Calculated properties

Calculations on CH3Cl adsorbed on the Mo/N-terminated (001) surface of β-Mo2N with rev-vdW-DF2 yield a smallest bond length between Cl of the adsorbate and Mo of the surface of 2.55 Å, an intramolecular C–H bond length of the adsorbed species of 1.09 Å and an intramolecular C–Cl bond length of the adsorbed species of 1.83 Å.
Calculations on BHCl2 adsorbed on Mo(111) with rev-vdW-DF2 yield a smallest bond length between Cl of the adsorbate and Mo of the surface of 2.52 Å, a smallest bond length between B of the adsorbate and Mo of the surface of 2.26 Å, a smallest bond length between H of the adsorbate and Mo of the surface of 2.04 Å, a r_max(Cl–B), adsorbate-internal bonds of 1.96 Å and an intramolecular B–H bond length of the adsorbed species of 1.27 Å.